Calculated properties

With ωB97M-V//PBE0-D3(BJ), we obtain for gaseous Fe(nacnac)3 (nacnac: N,N'-dimethyl-2,4-pentanediiminato) (remark: a ground state's spin is unsure) an energy of the sextet relative to the doublet of 25.5 kJ/mol and an energy of the quartet relative to the doublet of 52.7 kJ/mol.

Calculations on gaseous Mn(MeCp)2 with r2SCAN-D4//PBE0-D3(BJ) (remark: a ground state's spin is unsure) yield an energy of the sextet relative to the doublet of 34.1 kJ/mol.